Within DFT (r2SCAN), AuVO3 [Imma] is found to have a formation energy of -1.68 eV/atom.
Within DFT (r2SCAN), KInO<sub>2</sub> [R-3m] is found to have a formation energy of -1.82 eV/atom.
BaHf<sub>4</sub>N<sub>6</sub> [Cmmm] was studied in DFT (r2SCAN), where its formation energy equals -1.72 eV/atom.
Dy2O2(CN2) [P-3m1] was studied in DFT (r2SCAN), where its formation energy equals -2.43 eV/atom.